Simulation summary

Crystal & Case & Method & Effective number of nearest neighbors of N & Mean bond length around N [angstrom] \\
\hline
GaN in the NaCl (B1) structure containing 37.5% zinc and 12.5% tungsten on the metal sites & fully relaxed, single Ga24Zn18W6N48 SQS & r2SCAN+rVV10 & 4.4 & 2.051 \\
zinc blende GaN co-doped with 4.17% Ca and 4.17% Sn on the cation sites & fully relaxed, single Ga44Ca2Sn2N48 SQS & r2SCAN+rVV10 & 3.9 & 1.956 \\
zinc blende AlN co-doped with 8.33% Li and 16.7% Ti on the cation sites & fully relaxed, single Al36Ti8Li4N48 SQS & r2SCAN+rVV10 & 3.9 & 1.903 \\
layered hexagonal (held flat) Al0.75Sc0.25N with Si on 6.25% of the cation sites and compensating vacancies on 2.08% of the cation sites & clamped to the wurtzite phase's (0001) plane at -1% biaxial strain, one quasi-random Al32Sc12Si3N48 cell & r2SCAN+rVV10 & 3.2 & 1.845 \\
GaN in the NaCl (B1) structure containing 12.5% magnesium and 12.5% tin on the metal sites & fully relaxed, single Ga36Mg6Sn6N48 SQS & r2SCAN+rVV10 & 5.9 & 2.132 \\